First-principles data

LAK gives layered perovskite Sr2RuO4 (I4/mmm, no. 139) a magnetization M of 0.3 μB/atom.
PET-OMat-S (machine-learned potential) gives theta-Al2O3 (C2/m) (+3% biaxial strain in the (001) plane) a strain energy of 21.45 meV atom⁻¹ and an average in-plane stress (tensile positive) of 11.52 GPa.
SevenNet-0 (machine-learned potential) predicts that Pt3PdSi4 (platinum palladium silicide) (Pm, no. 6) (+1% uniaxial strain along [100]) has a strain energy of 0.391 meV atom⁻¹ and a uniaxial stress (tension positive) of 0.812 GPa.
vdW-DF-cx gives In4S3Te3 (Cm) (-2% biaxial strain in the (100) plane) a calculated band-gap energy of 0.0 eV.
GGA-PBEsol predicts that CsKPdF6 (cesium potassium palladium fluoride) (F-43m, no. 216) has an electron effective mass of 2.67 m_e.
DFT-LDA gives InGa3Se3S (P3m1) (at 1.5 GPa) an orientationally averaged effective hole mass (harmonic average) of 0.148 m_e.
GGA-PBEsol predicts that a sheet of W2ReMoO8 (+1.5% biaxial strain in its plane) (remark: doubtful) has a strain energy of 8.761 meV atom⁻¹.
revTPSS gives Hf8C5 (hafnium carbide) (R-3m, no. 166) a density of states within about 0.4 eV of the Fermi energy of 0.401 states/eV per atom.
GGA-PBE predicts that PtNiSi2 (platinum nickel silicide) (Pmn21, no. 31) has a V/N of 14 Å³/atom.
PET-OMat-S (machine-learned potential) predicts that InGaAlN3 (indium gallium aluminum nitride) (Cm, no. 8) (-0.5% biaxial strain in the (001) plane) has a V/N of 13 Å³/atom.
PW91 gives TaSnS4 (tantalum tin sulfide) (Cmmm, no. 65) a V/N of 23 Å³/atom.
PET-MAD-S 1.6 (machine-learned potential) predicts that cubic RbCdF3 (Pm-3m, no. 221) has a V/N of 17 Å³/atom.
vdW-DF-cx predicts that Co2RhNiP2 (cobalt rhodium nickel phosphide) (P-62m, no. 189) (at 10 GPa) (remark: doubtful) has a density of states within about 0.4 eV of the Fermi energy of 0.783 states/eV per atom.
GGA-PBE predicts that CuAu-ordered Ga2PAs (P-4m2, no. 115) (-1% biaxial strain in the (100) plane) (remark: doubtful) has an εs of 15.
As measured, InN (P63mc) has a band gap of 0.7 eV (wurtzite, 298 K, approximate). HSE06+D3(BJ)-ATM gives wurtzite InN a calculated direct band gap of 0.549 eV.
GGA-PBEsol predicts that InGa5N6 (indium gallium nitride) (Cm, no. 8) has a V/N of 12 Å³/atom.